Simulation summary

| formula | symmetry | theory | result |
|---|---|---|---|
| O5VY2 | #15 | r²SCAN+U | rate of change of the band gap with pressure -0.5 meV/GPa; computed change in band gap per unit volumetric strain 0.04 eV; computed volume deformation potential of the minimum direct band gap -0.45 eV; d(log moment)/d(log volume) 0.07; bulk modulus under hydrostatic loading 93.2 GPa |
| hafnium diphosphate | #58 | r²SCAN | rate of change of the band gap with pressure 42.8 meV/GPa; computed change in band gap per unit volumetric strain -6.74 eV; computed volume deformation potential of the minimum direct band gap -6.74 eV; bulk modulus under hydrostatic loading 157 GPa |
| Ag2In2SiS6 | Cc | r²SCAN | rate of change of the band gap with pressure -12.6 meV/GPa; computed change in band gap per unit volumetric strain 0.48 eV; computed volume deformation potential of the minimum direct band gap 0.48 eV; bulk modulus under hydrostatic loading 38.0 GPa |
| Ca4SnTe5 | #139 | r²SCAN+rVV10 | rate of change of the band gap with pressure -40.9 meV/GPa; computed change in band gap per unit volumetric strain 1.74 eV; computed volume deformation potential of the minimum direct band gap 1.74 eV; bulk modulus under hydrostatic loading 42.5 GPa |
| Ca2CdCl2O2 | #12 | r²SCAN | rate of change of the band gap with pressure 59.9 meV/GPa; computed change in band gap per unit volumetric strain -3.21 eV; computed volume deformation potential of the minimum direct band gap -3.49 eV; bulk modulus under hydrostatic loading 53.5 GPa |
| BKNa2O3 | #59 | r²SCAN | rate of change of the band gap with pressure 101 meV/GPa; computed change in band gap per unit volumetric strain -5.42 eV; computed volume deformation potential of the minimum direct band gap -5.98 eV; bulk modulus under hydrostatic loading 53.8 GPa |
| gallogermanate bromide sodalite (BrGa3Ge3Na4O12) | - | r²SCAN | rate of change of the band gap with pressure 82.1 meV/GPa; computed change in band gap per unit volumetric strain -4.66 eV; computed volume deformation potential of the minimum direct band gap -4.66 eV; bulk modulus under hydrostatic loading 56.7 GPa |
| AlBMg2O5 | #55 | r²SCAN | rate of change of the band gap with pressure 48.5 meV/GPa; computed change in band gap per unit volumetric strain -8.77 eV; computed volume deformation potential of the minimum direct band gap -8.68 eV; bulk modulus under hydrostatic loading 181 GPa |
| Cu2MgS2Se2Si | #42 | r²SCAN | rate of change of the band gap with pressure 66.1 meV/GPa; computed change in band gap per unit volumetric strain -4.82 eV; computed volume deformation potential of the minimum direct band gap -4.82 eV; bulk modulus under hydrostatic loading 72.9 GPa |
| AgAsNi2O6 | #146 | r²SCAN+U | rate of change of the band gap with pressure 2.4 meV/GPa; computed change in band gap per unit volumetric strain -0.43 eV; computed volume deformation potential of the minimum direct band gap -0.48 eV; d(log moment)/d(log volume) 0.17; bulk modulus under hydrostatic loading 179 GPa |
| LiLa2ReO6 | P21/c | r²SCAN | rate of change of the band gap with pressure -1.9 meV/GPa; computed change in band gap per unit volumetric strain 0.19 eV; computed volume deformation potential of the minimum direct band gap 0.76 eV; d(log moment)/d(log volume) 0.29; bulk modulus under hydrostatic loading 102 GPa |
| Rb2ZrF6 | P-3m1 | r²SCAN | rate of change of the band gap with pressure -11.7 meV/GPa; computed change in band gap per unit volumetric strain 0.33 eV; computed volume deformation potential of the minimum direct band gap 0.40 eV; bulk modulus under hydrostatic loading 28.0 GPa |
| FO4PZn2 | #15 | r²SCAN | rate of change of the band gap with pressure 35.3 meV/GPa; computed change in band gap per unit volumetric strain -4.65 eV; computed volume deformation potential of the minimum direct band gap -5.15 eV; bulk modulus under hydrostatic loading 132 GPa |
| CuHfInS4 | #74 | r²SCAN | rate of change of the band gap with pressure -19.9 meV/GPa; computed change in band gap per unit volumetric strain 1.64 eV; computed volume deformation potential of the minimum direct band gap 1.64 eV; bulk modulus under hydrostatic loading 82.4 GPa |
| SrIrO4 | C2/c | r²SCAN | rate of change of the band gap with pressure -14.1 meV/GPa; computed change in band gap per unit volumetric strain 0.96 eV; computed volume deformation potential of the minimum direct band gap 0.96 eV; d(log moment)/d(log volume) 0.26; bulk modulus under hydrostatic loading 68.0 GPa |
| CsF3Fe | #15 | r²SCAN+U | rate of change of the band gap with pressure -11.7 meV/GPa; computed change in band gap per unit volumetric strain 0.67 eV; computed volume deformation potential of the minimum direct band gap 0.55 eV; d(log moment)/d(log volume) 0.04; bulk modulus under hydrostatic loading 57.0 GPa |